Simulation summary

DFT-r2SCAN run on tetragonal Au4Ru2Hf3 in I4/mmm, No. 139 finished: formation energy = -0.53 eV/atom
DFT-r2SCAN run on tetragonal BaBr2·2H2O in P4/nmm, No. 129 finished: magnetic moment = 0.00 μB/atom